DFT results

Q: What does rev-vdW-DF2 give for PtSnHfS6 (P-31c)?
A: The atomic volume is 22.0 Å3/atom.

Q: What does DFT-PBEsol give for Nb3Ba2O8 (C2/m) (keeping the Ba2Ir3O8 lattice)?
A: The N(E) within ~0.4 eV of EF is 0.427 states/eV per atom.

Task: estimate the rev-vdW-DF2 result for Pt2MnSe6 (C2/m) (AFM, alternating (001) planes).
Answer: largest single-site spin moment (m_max) 2.977 μ_B and total energy relative to the ferromagnetically initialized calculation 3.43 meV per Mn atom

Q: What does DFT (LDA) give for ZnFeMnMo (F-43m)?
A: The calculated energy gap is 0.00 eV.

Q: What does DFT-PBEsol give for BeP2 (P21/c) ((010) in-plane biaxial strain of +1%)?
A: The direction-averaged hole mass mh (harmonic mean) is 0.419 mₑ, the strain-induced change in total energy is 1.859 meV/atom and the average in-plane normal stress (+ tensile, − compressive) is 1.899 GPa.

Task: estimate the N12 result for HfTe3 (Cmcm).
Answer: N(E) within ~0.2 eV of EF 0.302 states/eV per atom

Task: estimate the DFT (r2SCAN) result for Mo4Cr2Ta3 (P-3m1) (under uniaxial strain of +2.25% in the [1-100] direction, other dimensions fixed).
Answer: average nearest-neighbor distance ⟨dNN⟩ 2.666 Å, distance from tantalum to the closest atom in its first coordination shell 2.689 Å and longest Ta bond length in the first coordination shell 2.791 Å

Q: What does RS-DDH give for PbS (Cmcm) (under 2 GPa)?
A: The median ħω of optical transitions is 3.622 eV.